DFT results

r2SCAN meta-GGA gives Ga3AlSb2As2 in Fmm2 a computed minimum direct band gap of 0.524 eV.

revM11 gives MgCd3Zn3S7 in R3m (remark: doubtful: the k-mesh, or the interpolation on it, may be too coarse) a computed minimum direct band gap of 11.69 eV.

r²SCAN+rVV10 gives rutile stannic oxide (uniaxially strained by -1% along [001]) a computed minimum direct band gap of 1.705 eV. In the lab, SnO2 (P42/mnm) shows a band gap of 3.5 eV (n-type electrode).

HSE06 hybrid DFT predicts that Ga2Al3P4As in Imm2 (+2.4% biaxial strain in the (010) plane) has a computed minimum direct band gap of 2.118 eV.

DD-RSH-CAM predicts that SnGe2Br6 in C2/m has a computed minimum direct band gap of 3.137 eV.

HSE06 hybrid DFT predicts that germanium(IV) sulfide in I-42d (+2.4% biaxial strain parallel to (110)) has a computed minimum direct band gap of 3.822 eV, an energy relative to the unstrained structure of 3.927 meV atom⁻¹ and a mean in-plane stress (negative in compression) of 1.052 GPa.

LDA (VWN) gives Cs3H2F in Immm a computed minimum direct band gap of 2.496 eV.

mBJ gives Na2AgP (sodium silver phosphide) in Cmcm a computed minimum direct band gap of 1.771 eV.